Simulation summary

harmonic phonons (r2SCAN+U, with PBEsol+U's Born charges) run on MgNi₄O₈ (R3̄m), element: O finished: square root of the one-axis MSD of oxygen atoms at 0 K calculated with r²SCAN+U = 0.0495 angstrom, square root of the one-axis MSD of oxygen atoms at 298 K calculated with r²SCAN+U = 0.069 angstrom